Computed values

bare (111)-oriented silver surface, surface Ag atom (bonded to 2 H and 9 Ag; 0.1 Å above the adsorbate-free surface's top heavy atom) beside the adsorbed product of the step H2 → H* + H* (H2 dissociates at a bond to H), surface concentration Γ = 0.87 nm⁻² by r2SCAN on r2SCAN+rVV10 geometries (remark: the product may have lower forms) => Bader charge on Ag in the ground state 0.14 e, Q_Bader of Ag (final state, incl. core-hole charge) 0.58 e